formula & method & remark & result \\
\hline
reaction Ru(EtCp)2* → Ru(cyclo[C(CHCH3)CHCHCHCH])(EtCp)* + H* on Ru(0001) & harmonic transition-state theory on optB88-vdW//rev-vdW-DF2 & the same calculation in rev-vdW-DF2 missed its lab check on barriers & log10(k_f/s⁻¹) at 200 °C 8.6; log10(k_f/s⁻¹) at 300 °C 9.4; log10(k_f/s⁻¹) at 400 °C 10.0; log₁₀(k_−1/s⁻¹), reverse step, per site with θ = 1 for each reacting adsorbate, T = 300 °C -7.4; log₁₀ of the surface reaction probability per collision from the gas phase at 300 °C 0.0 \\
reaction Rh(cyclo[CH2CHCHCHCHCH])(EtCp)* → Rh(EtCp)* + cyclo[CH2CHCHCHCHCH]* on Rh(111) & harmonic transition-state theory on optB88-vdW//rev-vdW-DF2 & the same calculation in rev-vdW-DF2 missed its lab check on barriers; an earlier saddle may be higher & log10(k_f/s⁻¹) at 200 °C 6.5; log10(k_f/s⁻¹) at 300 °C 7.6; log10(k_f/s⁻¹) at 400 °C 8.4; log₁₀(k_−1/s⁻¹), reverse step, per site with θ = 1 for each reacting adsorbate, T = 300 °C 2.7 \\
Langmuir–Hinshelwood step cyclo[CCCHCHCHCH](a) + O(a) → cyclo[CCCCHCHCH](a) + OH(a) over Ir(111) & harmonic transition-state theory on r²SCAN+rVV10//rev-vdW-DF2 & the same calculation in rev-vdW-DF2 missed its lab check on barriers & log10 of the forward rate coefficient in s⁻¹ per surface site at 200 °C, for unit coverages of the reactants -3.6; log10 of the forward rate coefficient in s⁻¹ per surface site at 300 °C, for unit coverages of the reactants -0.8; log10 of the forward rate coefficient in s⁻¹ per surface site at 400 °C, for unit coverages of the reactants 1.3; log₁₀(k_−1/s⁻¹), reverse step, per site with θ = 1 for each reacting adsorbate, T = 300 °C 6.8 \\
the reaction Al(CH3)2Cl* → Al(CH3)Cl* + CH3* on Mo(321) & harmonic transition-state theory on RPBE//rev-vdW-DF2 & a lower path, on which other bonds change too, may exist; it probably has a faster way to split; further bonds break past the saddle & log10(k_f/s⁻¹) at 200 °C 9.3; log10(k_f/s⁻¹) at 300 °C 9.9; log10(k_f/s⁻¹) at 400 °C 10.3; log₁₀(k_−1/s⁻¹), reverse step, per site with θ = 1 for each reacting adsorbate, T = 300 °C 3.2; log₁₀ of the surface reaction probability per collision from the gas phase at 300 °C 0.0 \\
CHCHCHCHCHCHCCH(a) → CHCHCHCHCHCHCC(a) + H(a) on the Cu(111) facet & harmonic transition-state theory on RPBE//rev-vdW-DF2 & - & log10(k_f/s⁻¹) at 200 °C -0.1; log10(k_f/s⁻¹) at 300 °C 2.3; log10(k_f/s⁻¹) at 400 °C 4.0; log₁₀(k_−1/s⁻¹), reverse step, per site with θ = 1 for each reacting adsorbate, T = 300 °C 4.9 \\